Computed values

formula, symmetry, system, theory, remark, result, measured
MgZn2Se3, "I-4m2, tetragonal", (001) plane strained biaxially by -2%, PBEsol, -, cell volume per atom 23.2 A^3/atom, -
CuSeO3, P-1, at 2 GPa, GW (G0W0 from HSE06), not the ground state, computed band-gap energy 4.64 eV, CuSeO3 (phase not stated) at ambient pressure: band gap 3.9 eV